Computed values

At the r²SCAN+rVV10 level, BaMg2Se3 (space group Immm, no. 71) shows a formation energy of -1.75 eV per atom.
At the DFT (r2SCAN) level, B2 TaRu (space group Pm-3m) shows a formation energy of -0.33 eV per atom.
At the hybrid DFT (HSE06) level, wurtzite-derived BeSiN2 shows a formation energy of -1.31 eV per atom.
According to DFT (r2SCAN), K2Ga3 (space group I4/mmm) has a formation energy of -0.23 eV per atom.
At the DFT (r2SCAN) level, Ag2CdSiS4 (space group Pc, no. 7) shows a formation energy of -0.58 eV per atom.
According to r²SCAN+rVV10, AlSb2S4Br (space group C2/m, no. 12) has a formation energy of -0.67 eV per atom.
According to r²SCAN+rVV10, NaInSe2 (space group R-3m, no. 166) has a formation energy of -1.01 eV per atom.
According to DFT (r2SCAN), YAl2Ge2 (space group P-3m1, no. 164) has a formation energy of -0.48 eV per atom.
According to DFT (r2SCAN), YRh3B2 (space group P6/mmm, no. 191) has a formation energy of -0.77 eV per atom.
According to DFT (r2SCAN), Ir2B3 (space group P63/mmc, no. 194) has a formation energy of -0.15 eV per atom.
According to DFT (r2SCAN), MnNi2 (space group Cmmm, no. 65) has a formation energy of -0.19 eV per atom.
At the DFT (r2SCAN) level, Y3Ir4Ge13 (space group Pm-3n) shows a formation energy of -0.51 eV per atom.